Computed values

rubidium hexafluorobromate(V) (RbBrF6) [#166], (10-10) biaxial strain, ε = +1.5% by HSE06 hybrid DFT -> mean atomic volume 17.9 A^3/atom
LaPd4Ag2 [I4/mmm] by PET-OMAD-S (machine-learned potential) -> formation enthalpy -0.36 eV per atom
CuGa2AsS2 [I-4m2], +1% uniaxial strain along [100] by DFT (PBEsol) -> calculated E_g 0.00 eV
CaLa2Mg [#99] by SCAN -> electronic DOS in a window of about ±0.2 eV centered on the Fermi energy 1.151 states/eV per atom, mean Fermi velocity ⟨v_F⟩ 3.017 10⁵ m/s
CaYPd4Ga2 [#187] by r2SCAN meta-GGA -> basal-plane ρ_e-ph at 300 K 12.80 micro-ohm cm, phonon-induced electrical resistivity in the c direction at 300 K 26.45 micro-ohm cm, e-ph coupling constant 0.369, electron mean free path (EMFP) at 300 K 8.364 nm
HfPdIn [#194] by r2SCAN meta-GGA -> mean atomic volume 18.7 A^3/atom
CsKNa2Te2 [P4mm] by DFT (PBEsol) (remark: without LO-TO splitting) -> highest Γ-point phonon frequency 182 cm-1
Mg4GeS5 [#79] by PET-MAD-S 1.6 (machine-learned potential) (remark: without LO-TO splitting) -> highest Γ-point phonon frequency 294 cm-1